First-principles data

We ran DFT-PBE on an ultrathin sheet of HgSbS₃ and found that its VBM depth below vacuum is 6.17 eV.
When SnGeCSiO₈ (Imm2) is calculated with DFT-PBEsol (remark: doubtful: the cell and its end members may not have kept one structure), the mixing energy relative to SnGe₂SiO₈ and SnC₂SiO₈ in the Imm2 structure is 192.9 meV per atom.